Simulation summary

At the VASP (HSE06 single points, Freysoldt) level, threefold N beside Nb in HfO2, 2 nm on 1.17 nm of SiO2 shows a log10 threshold voltage drift (mV) of -1.02, a base-10 logarithm of the gate leakage current density in A·cm⁻² of -2.09 and a log10 of the random telegraph noise in µV of 1.92.